DFT results

Task: estimate the r2SCAN+D3(BJ) result for Ga2TeS4 (C2/m).
Answer: ΔH$_{f}$ -0.61 eV atom⁻¹

Q: What does PET-OMat-S (machine-learned potential) give for RbRhTe2 (R-3m)?
A: The C$_{44}$ is 19.11 GPa, the ν (Hill average) is 0.278, the longitudinal wave speed c$_{L}$ in a polycrystal is 3.381 km/s, the transverse sound velocity v$_{t}$ of the polycrystalline aggregate is 1.874 km/s and the Debye temperature (elastic) is 199.7 K.

Q: What does HSE06 give for LaIn$_{2}$AuO$_{6}$ (P$\bar{1}$, No. 2)?
A: The theoretical direct band gap is 3.571 eV, the hole effective mass m$_{h}$* harmonically averaged over directions is 1.717 m_0, the G$_{H}$ is 54.10 GPa, the Young's modulus (Voigt–Reuss–Hill average) is 142.5 GPa, the ν (Hill average) is 0.317 and the longitudinal wave speed c$_{L}$ in a polycrystal is 5.036 km/s.

Task: estimate the SCAN+rVV10 result for L12 PtCu$_{3}$.
Answer: electronic density of states near the Fermi level (within about 0.2 eV) 0.487 states/eV per atom and mean Fermi velocity ⟨v$_{F}$⟩ 5.628 10⁵ m/s

Task: estimate the PET-OMAD-S (machine-learned potential) result for HfZr2Ti3Nb3Ga3 (Cmm2).
Answer: bulk modulus 115 GPa

Q: What does r2SCAN give for RbK2TaSe4 (I-42m, #121)?
A: The theoretical E$_{g}$ is 2.50 eV.

Q: What does vdW-DF-cx give for Mn3FeNi2 (P4/mmm) (+3% biaxial strain in the (110) plane, other dimensions held)?
A: The theoretical E$_{g}$ is 0.00 eV.

Task: estimate the mBEEF result for Pt$_{2}$Fe$_{5}$Pd (I4/mmm, No. 139).
Answer: electronic density of states near the Fermi level (within about 0.4 eV) 0.770 states/eV per atom, spin polarisation of the electronic states near the Fermi level -66.05 %, maximum local spin moment 3.118 Bohr magnetons and mixing energy relative to PtPd$_{3}$ and PtFe$_{3}$ in the Pm$\bar{3}$m structure -67.68 meV/atom

Q: What does PBEsol give for VPtGa (F$\bar{4}$3m, No. 216)?
A: The ν (Hill average) is 0.348, the longitudinal wave speed c$_{L}$ in a polycrystal is 4.887 km/s, the transverse sound velocity v$_{t}$ of the polycrystalline aggregate is 2.357 km/s and the Debye temperature (elastic) is 310.2 K.

Q: What does HSE06 give for Rh$_{3}$PtGa$_{2}$ (P$\bar{3}$m1, No. 164) (lattice parameters set to Rh$_{3}$NiGa$_{2}$ values)?
A: The lowest ω$_{opt}$(Γ) (< 0 if imaginary) is 115.2 cm-1.

Task: estimate the SevenNet-l3i5 (machine-learned potential) result for KInO2 (P63/mmc).
Answer: volume 15.1 A^3/atom

Q: What does r2SCAN give for MgYCu$_{2}$ (Fm$\bar{3}$m, No. 225) (lattice parameters set to MgYAu$_{2}$ values)?
A: The average distance from each atom to its closest neighbor is 2.986 Å and the mean Cu-site bond distance (CN = 8) is 2.986 Å.